Computed values

gas-phase reaction Zr(MeCp)(NH2)3 → Zr(MeCp)(NH2)2 + NH2 by a collision-limit estimate on ωB97M-V//PBE0-D3(BJ) (remark: not checked against measurements) → log10 of the upper-bound first-order rate constant (s⁻¹) in the high-pressure limit at 200 °C -24.8, log10 of the upper-bound first-order rate constant (s⁻¹) in the high-pressure limit at 300 °C -17.3, log10 of the upper-bound first-order rate constant (s⁻¹) in the high-pressure limit at 400 °C -12.0
gas-phase reaction AlHI2 → AlHI + I by r2SCAN-D4//PBE0-D3(BJ) (remark: not checked against measurements) → enthalpy of reaction at 298 K 326.3 kJ mol⁻¹
the reaction Cu(hfac)(vtms)(g) + 3 AlH3(N(CH3)3)(g) → CuAl2(s) + AlH2(hfac)(g) + vtms(g) + 3 N(CH3)3(g) + 7/2 H2(g), hfac: hexafluoroacetylacetonate, vtms: vinyltrimethylsilane, SiC5H12 by RPBE//rev-vdW-DF2 (remark: this method missed its lab check, putting depositions too far uphill) → reaction energy (electronic) -2.03 eV, Gibbs free energy of reaction at 200 °C and 1 bar partial pressure of each gas -5.04 eV, Gibbs free energy of reaction at 300 °C and 1 bar partial pressure of each gas -5.62 eV, Gibbs free energy of reaction at 400 °C and 1 bar partial pressure of each gas -6.20 eV
amorphous In-Ga-Zn-O (In:Ga:Zn = 2:1:1), In atom (neighbours O at 2.12, 2.16, 2.17 and 2.26 Å; nearest metal In at 3.16 Å; 1.87 Å from the defect) with the most spin in its sphere at an O vacancy (charge +1; the missing O was bonded to 2 In and 1 Ga; nearest metals In at 1.9 Å, Ga at 2.2 Å, In at 2.2 Å, Zn at 3.8 Å and In at 3.9 Å) by HSE06 on r2SCAN geometries (remark: a learned potential made the glass; this form is never the stable one in HSE06) → integrated s spin density within the atom's PAW sphere 0.135 electrons, α minus β p-electron population in the atom's PAW sphere 0.099 electrons, d contribution to the atomic spin moment inside the PAW sphere 0.002 electrons